crystal & space group & case & theory & lowest optical-branch frequency at the BZ center (negative for an imaginary mode) [cm-1] \\
\hline
orthorhombic Ru$_2$PtCuAl$_4$ & C222 & - & MACE-MPA-0 (machine-learned potential) & 58.24 \\
monoclinic Mg$_3$PBr$_3$ & Pm & - & vdW-DF2 & 38.48 \\
tetragonal MgTa$_2$Ti & P4/mmm & - & DFT (r2SCAN) & 66.18 \\
cubic SrPdF$_6$ & Fm-3m & +1% biaxial strain in the (001) plane & PET-MAD-S 1.6 (machine-learned potential) & -89.53 \\